{"compound": "(110) tetragonal Nb₈W surface", "space_group": "I4/mmm", "system": "13.8 Å thick layer", "method": "r²SCAN+SOC", "remark": "doubtful: it includes the strain energy of another functional's geometry", "surface energy σ [J/m²]": 2.24}
{"compound": "(010) monoclinic ZnWO₄ surface", "space_group": "P2₁/c", "system": "9.3 Å thick layer", "method": "r²SCAN", "surface energy σ [J/m²]": 0.19}
{"compound": "(110) tetragonal MgTaRh₂ surface", "space_group": "P4/mmm", "system": "4.3 Å thick layer", "method": "HSE06", "remark": "doubtful: it includes the strain energy of another functional's geometry", "surface energy σ [J/m²]": 1.86}
{"compound": "(100) tetragonal Nb₆MoRu surface", "space_group": "I4/mmm", "system": "9.1 Å thick layer", "method": "PBEsol", "surface energy σ [J/m²]": 2.63}
{"compound": "(110) tetragonal V₅WRu₄ surface", "space_group": "P4/mmm", "system": "8.5 Å thick layer", "method": "r²SCAN", "surface energy σ [J/m²]": 2.73}
{"compound": "(112̄0) trigonal SrLaZn₂Si₂ surface", "space_group": "P3̄m1", "system": "8.4 Å thick layer", "method": "HISS", "remark": "doubtful: it includes the strain energy of another functional's geometry", "surface energy σ [J/m²]": 1.24}
{"compound": "TaNb2Mo3", "space_group": "Amm2", "system": "(010) surface, 6.4 Å film", "method": "r²SCAN+SOC", "remark": "doubtful: it includes the strain energy of another functional's geometry", "surface energy σ [J/m²]": 3.31}
{"compound": "(010) monoclinic KCaBrI₂ surface", "space_group": "P2₁/m", "system": "9.1 Å thick layer", "method": "r²SCAN", "surface energy σ [J/m²]": 0.21}